With r2SCAN meta-GGA, we obtain for Hf2W2C3 in P-1 an electronic DOS in a window of about ±0.4 eV centered on the Fermi energy of 0.360 states/eV per atom.

With PBEsol+DMFT, we obtain for CoPtNi₂ (100) in I-4m2 (7.2 Å film) a maximum dynamically screened moment of a d shell in the paramagnetic state of 1.776 μ_B, a largest instantaneous d-shell magnetic moment of 1.949 μ_B and a quasiparticle mass enhancement factor m*/mb of 3.799.

With r2SCAN meta-GGA, we obtain for CrCuAl₂ in P4/mmm a length of lattice vector a of 4.083 Å and a unit-cell parameter c of 3.215 Å.

Calculations on Zr₆MnIn₂ in P-62m with HSE06 hybrid DFT (remark: doubtful: it includes the strain energy of another functional's geometry) yield an E_form of 0.0 eV/atom.